First-principles data

ZrTi4Mn (C2/m) by r2SCAN meta-GGA => formation energy per atom 0.01 eV per atom
Tl2AsF5 (Cmcm) by r²SCAN+rVV10 => conduction-band effective mass 0.65 m_0